DFT results

Q: What does r2SCAN give for HfZrSi2O8 (C222)?
A: The theoretical density is 5.561 g/cm³, the mean nearest-neighbor separation is 1.826 Å, the lattice parameter a is 5.259 Å, the lattice constant b is 9.800 Å, the lattice parameter c is 5.260 Å and the average Si-site bond length (6 nearest neighbors) is 1.832 Å.

Task: estimate the PBE result for WC-type molybdenum mononitride.
Answer: theoretical density 8.984 g/cm³, mean nearest-neighbor separation 2.185 Å, lattice parameter a 2.870 Å, lattice parameter c 2.849 Å and average N-site bond length (6 nearest neighbors) 2.185 Å
As measured, it has a = 2.87, c = 2.81 Å (Bh). As measured, MoN (hexagonal) has a density of 9.2 g/cm³ (298 K).

Task: estimate the LDA result for cubic AgMo$_{3}$ (Pm$\bar{3}$n).
Answer: theoretical density 10.79 g/cm³, mean nearest-neighbor separation 2.552 Å, lattice parameter a 4.957 Å and average Ag-site bond length (12 nearest neighbors) 2.771 Å

Q: What does PBEsol give for NaBaInP2 (P-4m2)?
A: The theoretical density is 3.361 g/cm³, the mean nearest-neighbor separation is 2.971 Å, the lattice parameter a is 5.004 Å, the lattice parameter c is 6.651 Å and the average Na-site bond length (6 nearest neighbors) is 3.150 Å.

Q: What does PBE give for tetragonal Ga$_{2}$SrZn$_{2}$ (P4/nmm)?
A: The theoretical density is 5.684 g/cm³, the mean nearest-neighbor separation is 2.744 Å, the lattice parameter a is 4.359 Å, the lattice parameter c is 11.00 Å and the average Sr-site bond length (16 nearest neighbors) is 3.424 Å.

Task: estimate the PBE result for rhombohedral Cl$_{2}$NaTl (R$\bar{3}$m).
Answer: theoretical density 4.333 g/cm³, mean nearest-neighbor separation 2.988 Å, lattice parameter a 4.264 Å, lattice parameter c 21.77 Å and average Tl-site bond length (6 nearest neighbors) 3.223 Å

Q: What does rev-vdW-DF2 give for SbBN2 (P-6m2)?
A: The theoretical density is 5.487 g/cm³, the mean nearest-neighbor separation is 1.938 Å, the lattice parameter a is 3.357 Å, the lattice parameter c is 4.979 Å and the average Sb-site bond length (3 nearest neighbors) is 1.938 Å.

Task: estimate the PBE+D3(BJ) result for 1T-hafnium disulfide (P$\bar{3}$m1).
Answer: theoretical density 6.241 g/cm³, mean nearest-neighbor separation 2.536 Å, lattice parameter a 3.598 Å, lattice parameter c 5.758 Å and average Hf-site bond length (6 nearest neighbors) 2.536 Å
In the lab, it shows a density of 6.03 g/cm³ and a = 3.635, c = 5.837 Å (octahedral coordination).

Task: estimate the PBEsol result for fcc cobalt.
Answer: theoretical density 9.425 g/cm³, mean nearest-neighbor separation 2.449 Å, lattice parameter a 3.463 Å and average Co-site bond length (12 nearest neighbors) 2.449 Å
When it is measured, the density is 8.8 g/cm³ (fcc, 298 K) and a = 3.554 Å (fcc, X-ray diffraction).

Q: What does PBE give for rhombohedral AlGaO$_{6}$Sc$_{2}$ (R3)?
A: The theoretical density is 4.446 g/cm³, the mean nearest-neighbor separation is 1.955 Å, the lattice parameter a is 5.170 Å, the lattice parameter c is 13.68 Å and the average Ga-site bond length (3 nearest neighbors) is 1.954 Å.

Q: What does PBEsol give for monoclinic Nb$_{2}$RuSi$_{4}$Zr (Pm)?
A: The theoretical density is 6.738 g/cm³, the mean nearest-neighbor separation is 2.520 Å, the lattice parameter a is 4.995 Å, the lattice constant b is 3.838 Å, the lattice parameter c is 6.309 Å and the interaxial angle β in the conventional cell is 92.51 °.

Q: What does PBE give for monoclinic Hf$_{4}$PtSi$_{3}$ (Pm)?
A: The theoretical density is 11.50 g/cm³, the mean nearest-neighbor separation is 2.607 Å, the lattice parameter a is 5.314 Å, the lattice constant b is 3.810 Å, the lattice parameter c is 7.084 Å and the interaxial angle β in the conventional cell is 90.24 °.